α-Ga2O3 (R-3c) with Mo on 3.12% of the Ga sites (1.3×10²¹ cm⁻³) (periodic array of neutral dopants, at the undoped r2SCAN lattice, no spin-orbit coupling) was studied in r²SCAN (remark: not checked against measurements), where its total magnetization per dopant atom equals 3 μ_B, its magnetic moment of the molybdenum atom equals 2.48 μ_B and its local magnetic moment on the neighbors of Mo equals 0.13 μ_B.
Within LAK on r²SCAN+rVV10 geometries, 2H-WS₂:Cl (P63/mmc, [Cl] = 5.7×10²⁰ cm⁻³, 1.56% of S sites) (bulk layered crystal, periodic neutral dopants, undoped r2SCAN+rVV10 lattice, site symmetry m, no SOC) (remark: not checked against measurements; another form is close in energy, and other methods may prefer it) is found to have a total magnetization per dopant atom of 1 μ_B, a magnetic moment of the chlorine atom of 0.08 μ_B and a local magnetic moment on the neighbors of Cl of 0.79 μ_B.
Within LAK on r²SCAN geometries, GaN:Ti (P63mc, [Ti] = 1.2×10²¹ cm⁻³, 2.78% of Ga sites) (supercell with periodic neutral dopants, lattice constants from r2SCAN for the undoped host, m site, no spin-orbit) (remark: not checked against measurements; another form is close in energy, and other methods may prefer it; dopant states pin the Fermi level, so the carrier count is an estimate) is found to have a total magnetization per dopant atom of 0.94 μ_B, a magnetic moment of the titanium atom of 0.80 μ_B and a local magnetic moment on the neighbors of Ti of -0.04 μ_B.
Within HSE06 on r²SCAN geometries, SrTiO₃ in the cubic Pm-3m structure with 12.5% of the Ti atoms replaced by Mo (2.1×10²¹ cm⁻³) (non-SOC calculation, ordered array of neutral impurities, host at its undoped r2SCAN lattice constants) (remark: not checked against measurements; unreliable, as the coarse k-mesh may polarize the carriers falsely; its carriers are neither clearly free nor bound) is found to have a total magnetization per dopant atom of 2 μ_B, a magnetic moment of the molybdenum atom of 1.41 μ_B and a local magnetic moment on the neighbors of Mo of 0.02 μ_B.